{"formula": "rhombohedral Al2O3", "sg": "R-3c", "case": "corundum structure, (11-20)[1-100] shear, all other stress components relaxed", "xc": "DFT-r2SCAN", "remark": "past the first instability in r2SCAN", "length of the most stretched Al–O bond at 17.5% shear strain [Å]": 2.287, "length of the most stretched Al–O bond at 19.2% shear strain [Å]": 2.373, "length of the most stretched Al–O bond at 21% shear strain [Å]": 2.469}